low-density amorphous InGaZnO₄ (5.53 g/cm³), Ga atom (bonded to 5 O; to 4 O without the defect; 2.51 Å from the defect) at interstitial H (charge -1; as a hydroxyl; nearest metals Zn at 2.4 Å, Zn at 2.4 Å, Ga at 2.5 Å, In at 2.9 Å and Ga at 2.9 Å) by r2SCAN (remark: not checked against measurements; a learned potential made the glass; metals trap two of the electrons, and in HSE06 such forms are almost never as stable as charge +1; includes a lasting rearrangement of the glass; without the cell's charged background, about 0.2 eV higher per unit of positive charge; with the core hole its sign may differ) → initial-state contribution to the Ga 1s binding energy shift from the average over Ga atoms in the defect-free film 0.09 eV, initial-state Ga 1s core-level binding energy shift relative to the same atom in the defect-free structure -0.19 eV